{"formula": "ScMoC₂ (scandium molybdenum carbide)", "sg": "P6₃/mmc", "case": "(112̄0) face, slab thickness = 7.8 Å", "xc": "PBEsol", "surface formation energy [J/m2]": 2.87}
{"formula": "Ag₂HgGeSe₃Te", "sg": "Cm", "case": "(0 1 0) face, slab thickness = 8.4 Å", "xc": "r2SCAN", "surface formation energy [J/m2]": 0.26}